First-principles data

Formula  Symmetry  System  Functional  Remark  Result
Sc2TeS  R3m  -1% biaxial strain in the (11-20) plane  HSE06  -  theoretical energy band gap 0.00 eV
Hg2STe  P3m1  -  r2SCAN+D3(BJ)-ATM+SOC  -  cell volume per atom 29.9 A^3/atom
Ag2MgGeTe4  I-4  -  LDA  -  K0 52 GPa
Y2PdRh  #123  -  PET-OMAD-S (machine-learned potential)  without LO-TO splitting  top zone-centre optical mode 195 1/cm
YFe2Si2  #139  -  LDA  -  cell volume per atom 14.1 A^3/atom
YInCu2Te4  #10  -  HSE06  -  theoretical lowest direct bandgap 0.600 eV; orientationally averaged effective hole mass (harmonic average) 0.306 m0
Au2HgSnS3Te  #8  -  PET-MAD-S 1.6 (machine-learned potential)  without LO-TO splitting  top zone-centre optical mode 335 1/cm
Hf3Te2  I4/mmm  +1.5% biaxial strain in the (001) plane, other dimensions held  HSE06+D3(BJ)  doubtful  strain energy per atom 9.028 meV atom⁻¹
Ra2TlTaO6  #225  -  HSE06  -  cell volume per atom 15.3 A^3/atom
PbRuTeO6  #149  at p = 2.5 GPa  MACE-MPA-0 (machine-learned potential)  -  cell volume per atom 14.5 A^3/atom
VTaAl6  #123  -  HISS  -  theoretical energy band gap 0.00 eV
AcLuS3  #63  -  PBEsol  -  cell volume per atom 23.9 A^3/atom